DFT results

NiSi (Pnma), Al on Ni's site | r2SCAN + defect scattering theory (remark: not checked against measurements) | orientationally averaged specific residual resistivity (dilute limit) 16.9 μΩ cm per at.% | dρ_0,a/dc (c → 0) 12.1 μΩ cm per at.% | residual resistivity increase per at.% of defects along [010], dilute limit 16.0 μΩ cm per at.% | specific residual resistivity along the c axis (dilute limit) 22.5 μΩ cm per at.%
cubic Y2O3, V_Y-N_O complex, most favourable atomic arrangement for each defect charge | r2SCAN meta-GGA (remark: not checked against measurements) | (2+/+) thermodynamic transition level above the valence band edge 1.35 eV | rate of change with pressure of ET − EV for the (+2/+1) level -22 meV/GPa | pressure coefficient of EC − ε(+2/+1) 49 meV/GPa
reaction Al(C2H5)2(hfac)* → Al(C2H5)2* + hfac* on Al-terminated θ-CuAl2(001), hfac: hexafluoroacetylacetonate | harmonic transition-state theory on optB88-vdW//rev-vdW-DF2 (remark: the same calculation in rev-vdW-DF2 missed its lab check on barriers; the barrier may be too low, as DFT didn't follow the whole path; DFT didn't follow the whole path) | lg(k_fwd/s⁻¹) at 200 °C 0.9 | lg(k_fwd/s⁻¹) at 300 °C 3.2 | lg(k_fwd/s⁻¹) at 400 °C 4.8 | common logarithm of the reaction probability per molecule striking the surface from the gas at 300 °C 0.0
elementary step CHNH* + * → CNH* + H* on NiSi2(111) with Si termination | harmonic transition-state theory on RPBE//rev-vdW-DF2 | lg(k_fwd/s⁻¹) at 200 °C 2.7 | lg(k_fwd/s⁻¹) at 300 °C 4.5 | lg(k_fwd/s⁻¹) at 400 °C 5.8 | log10 of the reverse rate coefficient in s⁻¹ per surface site at 300 °C, for unit coverages of the reacting species 8.6
initially bare Cu(100), after adsorbing 3.9 Cl per nm², removal of one surface atom as CuCl2(g), 1.01 nm² cell | rev-vdW-DF2//r2SCAN+rVV10 (remark: not checked against measurements; an upper bound) | removal energy at the easiest site found, with any ligands taken from the surface 4.42 eV
F loss from CH3F* to give CH3* and F* on the Si-terminated (10-11) facet of hexagonal-phase MoSi2 | optB88-vdW//rev-vdW-DF2 (remark: not checked against measurements) | reaction energy for separately adsorbed reactants and products -2.13 eV
gaseous HNSi, name: iminosilylene | B2GP-PLYP-D3(BJ)//ωB97X-D3(BJ) (remark: not checked against measurements; more diffuse functions might bind the anion more; the ion is at best metastable) | VDE (anion) 0.16 eV
amorphous indium gallium zinc oxide with an atomic ratio of In:Ga:Zn = 4:1:1, In atom (bonded to 5 O at 2.05 to 2.23 Å), non-defective cell, melt-quench realization 1 | r2SCAN meta-GGA (remark: such values missed their lab check, which had only other elements; a learned potential made the glass; the sign means little, as η is near 1) | C_Q (e²qQ/h) of ¹¹⁵In 307 MHz | quadrupolar asymmetry parameter ηQ 0.92
electron-induced breakup of a free ScH2(NH2) molecule into structurally rearranged ScH(NH2)⁺, a neutral hydrogen atom and 2 outgoing electrons | r2SCAN-D4//ωB97X-D3(BJ) (remark: not checked against measurements; a ground state's spin is unsure) | minimum energy thermochemically required for the reaction at 0 K 9.40 eV
AlMe3 adsorbed on fluorinated hexagonal La2O3(0001), with 15.0 F per nm², undissociated, 0.83 molecules/nm² | r2SCAN+rVV10 (remark: not checked against measurements; one of several forms of this termination; the surface is metastable, as it has a lower form) | adsorption energy with respect to half a free trimethylaluminium dimer -0.90 eV
Ni(CO)3* dissociation into Ni(CO)2* and CO* on Ni(111) | harmonic transition-state theory on rev-vdW-DF2 (remark: this method missed its lab check on barriers; no saddle was found on the path; a reactant or product has no intact minimum) | log10 of the reverse rate coefficient in s⁻¹ per surface site at 300 °C, for unit coverages of the reacting species 11.8
Si(001)-(2×1), bare except at the reaction site, reaction PH2* → PH* + H* (decomposition of an adsorbed fragment; the group's H moves to a surface Si atom that is three or more bonds from its site, and its P atom bonds to a surface Si atom that is bonded to its site) at neighbouring atoms of two dimers in one row (Si-PH2 and Si-H), 2.36 nm² supercell | r2SCAN+rVV10 (remark: the reference surface isn't in its lowest form) | ZPE contribution to the activation energy -0.10 eV
methyl-terminated amorphous SiO2 with residual OH (2.8 Si-CH3 and 1.4 OH per nm²), a model of SiOCH, reaction O-H* + SiH3Cl → O-SiH2Cl* + H2, surface cell area 1.45 nm² | ωB97M-V//r2SCAN+rVV10 (remark: r2SCAN+rVV10 missed its lab check on barriers; one patch of a glass that a learned potential made; the slab may have a lower form) | reaction barrier from the adsorbed state 1.65 eV | apparent barrier (transition state vs. separated reactants) 1.18 eV
cleavage of the Si-N bond in Si(NHSiH3)3-NH2 (Si3N4 cluster model) by aqueous F⁻ in the presence of NH4⁺, extra explicit H2O: 3, etchant: 1 mol/L, preassociated, mechanism: associative | ωB97M-V/C-PCM//B3LYP-D4 (remark: this method missed its lab check) | G_rel of the reactant complex (RC) at 25 °C, with the infinitely separated reactants set to zero 30.8 kJ mol⁻¹ | ΔG of TS1 for Si-F bond formation at 25 °C with respect to the separate reactants 53.6 kJ mol⁻¹ | free energy ΔG of the reaction intermediate referenced to infinitely separated reactants (adduct, 25 °C) -12.4 kJ mol⁻¹ | Gibbs free energy change ΔG on going from the separated reactants to the second TS (Si–N scission) at 25 °C 4.9 kJ mol⁻¹ | G(product complex) − G(separated reactants) at 25 °C -22.3 kJ mol⁻¹
unpassivated Si(100) with a p(2×2) asymmetric-dimer structure compared to a-Al2O3 with 7.2 OH sites per square nanometer, initial uptake of SiH3Cl with no inhibitor, at 10 Pa precursor | transition-state theory on rev-vdW-DF2//r2SCAN+rVV10 (no better than guessing on published processes) (remark: this method missed its lab check on sticking probabilities; first steps on ideal surfaces, not a film's selectivity; one patch of a glass that a learned potential made; the limits are for a further step that takes 1 s or no time; the slab has a lower form; this approach missed its lab check on selectivity; uptake on Al2O3 may be too high) | lower limit on log10 of the uptake rate on the bare Si surface normalized to that on Al2O3 at 600 °C 0.5 | upper bound of log₁₀ of the uptake rate on bare silicon relative to Al2O3 at 600 °C 1.7
the aqueous cleavage of the Si-N bond of Si(NHSiH3)3-NH2 (a cluster model of silicon nitride) by HF2⁻ with NH4⁺, 3 further explicit waters, etchant at 1 mol/L, its parts already together, associative path | LC-ωPBE-D3(BJ)/SMD//B3LYP-D4 (remark: this method missed its lab check) | G_rel of the reactant complex (RC) at 25 °C, with the infinitely separated reactants set to zero -6.4 kJ mol⁻¹ | ΔG of TS1 for Si-F bond formation at 25 °C with respect to the separate reactants 34.3 kJ mol⁻¹ | free energy ΔG of the reaction intermediate referenced to infinitely separated reactants (adduct, 25 °C) -27.9 kJ mol⁻¹ | Gibbs free energy change ΔG on going from the separated reactants to the second TS (Si–N scission) at 25 °C -2.9 kJ mol⁻¹ | G(product complex) − G(separated reactants) at 25 °C -34.4 kJ mol⁻¹
native oxide of Co metal (wurtzite CoO(0001) model, 5.7 bridging OH groups per nm²), reaction MoF6 → MoF5* + F*, surface cell area 1.40 nm² | r2SCAN+rVV10 (remark: this method missed its lab check on barriers; a higher saddle may lie on the way; a lower path may exist; other bonds change too; the saddle may be that of another motion) | apparent barrier (transition state vs. separated reactants) -2.67 eV
HfO2 (polar orthorhombic, No. 29) doped with Ta on 3.12% of cation sites and N on 1.56% of anion sites, σ = 0, Hf31TaO63N SQS (one configuration), homogeneous P reversal through Pbcm, O anions traversing the metal planes | r2SCAN meta-GGA (remark: the same calculation in r2SCAN+rVV10 missed its lab check; real films switch at far lower fields) | intrinsic switching field from the maximum slope of the energy path, forward 20.6 MV/cm | intrinsic coercive field from the maximum slope of the switching path, backward 20.2 MV/cm
gaseous Zn(OH)(Me-amd)⁻, doublet, anion of: (N,N'-dimethylacetamidinato)(hydroxo)zinc | ωB97X-D3(BJ) (remark: the ion is at best metastable) | distance between Zn and O 1.905 Å | Zn(center)–N(ligand) distance 2.157 Å | N–Zn–N angle 62 deg | N–Zn–O interatomic angle 118 deg
wurtzite-type AlN with gadolinium substituted on 33.3% of the cation sites, (0001) film, +2% epitaxial strain, one Al32Gd16N48 SQS supercell | DFT (PBEsol) (remark: not checked against measurements) | longitudinal wave velocity along the c axis at constant electric displacement 6.65 km/s
YSi (#63) | r2SCAN + defect scattering theory (remark: not checked against measurements; it's magnetic in only some functionals) | Δρ0 per at.% excess Y, Si-vacancy-compensated, dilute limit 127 μΩ·cm
Ir(111) with a quarter monolayer of O adsorbed at fcc hollows in a (2×2) pattern, O atom (in O2; bonded to O, and to Ir of the surface) of reacted O3 (split into O2 (on Ir) and O (on Ir)), adsorbed at a surface density of 0.98 × 10¹⁴ per cm² | PBEsol ΔSCF on r2SCAN+rVV10 geometries (remark: other products may be lower) | O 1s core-electron binding energy (CEBE) from EF on a scale anchored to one measured line 530.89 eV
the reaction Ta(CH3O)3* → Ta(CH3O)2* + CH3O* on N-terminated ε-TaN(10-11) | rev-vdW-DF2 (remark: this method puts whole depositions too far uphill) | reaction energy for separately adsorbed reactants and products -0.47 eV
GaN(0001), with three F for every four top Ga atoms, band of the Ga-F stretch of F bonded to Ga (3 modes per cell), 1.0 nm² surface cell | rev-vdW-DF2 (remark: not checked against measurements; the slab has an unscreened polarization field) | absolute IR intensity A per cell (E-field perpendicular to the surface) 76 km/mol
the gas-phase dissociative electron attachment e⁻ + AlHCl2 → AlCl2⁻ + H | ωB97M-V//ωB97X-D3(BJ) (remark: not checked against measurements) | minimum energy thermochemically required for the reaction at 0 K 1.19 eV
the gas-phase dissociative ionization e⁻ + CHClI2 → CClI2⁺ + H + 2 e⁻ | B2GP-PLYP-D3(BJ)//ωB97X-D3(BJ) (remark: this method's mean absolute error is over its lab check's limit) | minimum energy thermochemically required for the reaction at 0 K 11.33 eV
Sb-substituted R3m InGaZnO4 (Zn-site fraction 6.25%, dopant density 7.7×10²⁰ cm⁻³), Ga and Zn ordered into separate layers, periodic C1h impurity centers in the neutral charge state, lattice vectors from r2SCAN before doping, SOC off | LAK on r2SCAN geometries (remark: not checked against measurements) | theoretical mean energy of the Sb s level in the gap (above the valence band edge) 1.36 eV | theoretical bottom of the Sb s level in the gap (above the valence band edge) 1.16 eV | theoretical top of the Sb s level in the gap (above the valence band edge) 1.40 eV | filling of the Sb s level in the gap 100 % | share on Sb of the Sb s level in the gap 30 %
the reaction SiH3N(CH3)2* → N(CH3)2* + SiH3* on Co/Si-terminated CoSi(100) | rev-vdW-DF2 (remark: this method missed its lab check; it probably has a faster way to split) | barrier height from the adsorbed reactant to the transition state 1.02 eV | ETS relative to the gas-phase reactant -1.03 eV
flat, uncovered (100) face of Al8Mo3 in the C2/m structure, ending in a layer of Al atoms, cut with its top layer 0.37 Å above the next (Al) layer, termination variant 1, primitive surface cell, cell with β = 101° | PBEsol + Boltzmann transport (remark: the same calculation in r2SCAN missed its lab check on pure metals) | non-specularity 1 − p of electron scattering (0 if specular) 0.118 | surface-scattering contribution to the resistivity–thickness product per surface, thick-film limit, averaged over current directions 133.18 μΩ cm nm | excess resistivity × film thickness per surface, thick-film limit, for current flow along [010] 78.17 μΩ cm nm | excess resistivity × film thickness per surface, thick-film limit, for current flow along [001] 185.81 μΩ cm nm | surface diffuseness 1 − p of the unrelaxed structure (0 = fully specular) 0.115 | thickness-normalized surface resistivity contribution, Δρ·t per surface, thick film, hypothetical perfectly diffuse surface 1129.89 μΩ cm nm
interstitial Mg in amorphous WN, inserted into the largest voids, then relaxed, average over sites | r2SCAN meta-GGA (remark: not checked against measurements; a learned potential made the glass; the glass settled further at some sites) | formation energy with μ_Mg = E(bulk Mg) -1.29 eV
gaseous MoMeF5⁻, doublet, anion of: pentafluoro(methyl)molybdenum | ωB97X-D3(BJ) | largest ∠F–Mo–F 172 deg
gas-phase dissociative electron attachment e⁻ + AlMe2(iBu) → AlMe(iBu)⁻ + CH3 | B2GP-PLYP-D3(BJ)//ωB97X-D3(BJ) (remark: not checked against measurements) | minimum energy thermochemically required for the reaction at 0 K 2.55 eV